{"formula": "Cu2CdSnO4", "sg": "C2/m", "case": "+2% biaxial strain in the (001) plane, other dimensions held", "xc": "PBEsol+U", "strain energy [meV per atom]": 10.43, "average in-plane stress (σxx + σyy)/2 (tensile > 0) [GPa]": 6.032}
{"formula": "Br2CaIRb", "sg": "Pmma", "xc": "DFT-LDA", "electron effective mass [m_e]": 0.33}
{"formula": "alpha-O4Sr2V", "sg": "I4/mmm", "case": "+1.5% (110) biaxial strain, out-of-plane dimension fixed", "xc": "optB86b-vdW", "magnetic moment [μB/atom]": 0.1}
{"formula": "CdO8SiSnZn3", "sg": "R3m", "xc": "GGA-PBEsol", "remark": "without LO-TO splitting", "highest Γ-point phonon frequency [cm⁻¹]": 747}
{"formula": "BiSe4Ta", "case": "2D sheet, uniaxially strained in-plane by +0.5%, normal to a shortest lattice vector", "xc": "GGA-PBE", "unit-cell parameter a [Å]": 3.632, "lattice parameter b [Å]": 6.905, "average nearest-neighbour interatomic distance [Å]": 2.640, "thickness between the outermost atoms [Å]": 3.464, "smallest first-neighbour distance of tantalum [Å]": 2.508, "maximum first-shell bond length around tantalum [Å]": 2.675}
{"formula": "BaSe3", "sg": "P-421m", "case": "+1.5% biaxial strain in the (001) plane", "xc": "r²SCAN", "strain energy [meV per atom]": 2.875, "average in-plane stress (σxx + σyy)/2 (tensile > 0) [GPa]": 1.089}
{"formula": "MnPSbTi", "sg": "P3m1", "case": "at 2 GPa", "xc": "GGA-PBE", "density of states N(E) averaged over approximately EF ± 0.2 eV [states/eV per atom]": 0.640, "Fermi-surface average of vF [10⁵ m/s]": 2.590, "spin polarization near the Fermi level [%]": -35.91, "maximum atom-resolved spin moment [μ_B]": 2.423}
{"formula": "Al3O8ScZn2", "sg": "R-3m", "case": "+1.6% (0001) biaxial strain", "xc": "WC", "strain energy [meV per atom]": 5.925, "average in-plane stress (σxx + σyy)/2 (tensile > 0) [GPa]": 5.755}
{"formula": "Mn3Se2", "sg": "P4mm", "case": "shear strain of +6.75% between the [100] and [001] directions", "xc": "GGA-PBEsol", "density of states N(E) averaged over approximately EF ± 0.2 eV [states/eV per atom]": 0.777, "spin polarization near the Fermi level [%]": -27.61, "maximum atom-resolved spin moment [μ_B]": 2.513, "strain energy [meV per atom]": 8.851, "τ [GPa]": 2.737}
{"formula": "Co4TaW", "sg": "F-43m", "xc": "r²SCAN", "magnetic moment [μB/atom]": 1.2}
{"formula": "MoS3SeW", "sg": "P3m1", "xc": "GFN1-xTB (tight binding)", "calculated lowest direct band-gap energy E_dir [eV]": 0.901}
{"formula": "OSZn2", "sg": "Cm", "case": "shear strain of +4.5% between the [001] and [100] directions", "xc": "GGA-PBE", "electron effective mass [m_e]": 0.17}
{"formula": "LaCrTeO6", "sg": "P-31c", "xc": "GGA-PBEsol", "E_f [eV per atom]": -2.2}
{"formula": "AlInO3", "sg": "R3c", "xc": "LAK", "E_f [eV per atom]": -2.6}
{"formula": "CN4Zr5", "sg": "C2/m", "case": "+0.8% (100) biaxial strain", "xc": "r²SCAN", "maximum first-shell bond length around zirconium [Å]": 2.356, "(100) out-of-plane strain [%]": -0.510}
{"formula": "Mo2Re2SSe7", "sg": "P3m1", "xc": "MS2", "calculated electronic band gap [eV]": 0.0}